[ωB97X-D3(BJ)] gaseous PtO(OH)2, name: dihydroxooxoplatinum: minimum Pt–O distance between central atom and ligand = 1.714 angstrom, maximum Pt–O distance (central atom to ligand) = 1.862 angstrom, smallest angle between two Pt–O bonds at the same Pt atom = 117 degrees, maximum O-Pt-O angle = 126 degrees